{"compound": "F⁺ elimination from BF2(OH)⁺ in vacuum to yield BF(OH)", "method": "ωB97M-V//ωB97X-D3(BJ)", "remark": "not checked against measurements", "dissociation energy D_0 [eV]": 11.85}